crystal	symmetry	system	functional	remark	result
monoclinic HfO2	P2_1/c, #14	Sr–H defect pair (Sr(Hf)–H(i)), net magnetization 1 μB (q = +2), 0 μB (q = +1), metastable geometry for q = +1	HISS	the host also self-traps holes; from an extrapolated curve; such barriers missed their lab check, and real ones can be far lower	classical hole trapping barrier from configuration-coordinate potential energy curves, defect charge +1 before capture 0.05 eV; non-radiative hole-capture barrier by Marcus theory, starting from charge state +1 0.05 eV
diamond cubic Si	Fd-3m	Sn on Si's site next to a vacancy of Si, net spin 1 μB at charge -1 and 0 μB at charge -2	HISS	it has rearranged away from the named sites; such barriers missed their lab check, and real ones can be far lower	classical barrier to electron trapping by the defect in charge state -1, from configuration-coordinate curves 0.18 eV; Marcus barrier for conduction-band electron capture by the -1 charge state 0.19 eV
beta-Si3N4	-	Rh on the Si site (Rh(Si)), total spin moment of 0 μB in the +1 charge state and 1 μB in the 0 charge state	HISS	such barriers missed their lab check, and real ones can be far lower	classical hole trapping barrier from configuration-coordinate potential energy curves, defect charge 0 before capture 0.14 eV; non-radiative hole-capture barrier by Marcus theory, starting from charge state 0 0.10 eV
alpha-quartz SiO2	P3_221, #154	Ir on the Si site (Ir(Si)), total spin moment of 2 μB in the -1 charge state and 1 μB in the -2 charge state	DD-r2SCAN	from an extrapolated curve; such barriers missed their lab check, and real ones can be far lower	classical barrier to electron trapping by the defect in charge state -1, from configuration-coordinate curves 0.25 eV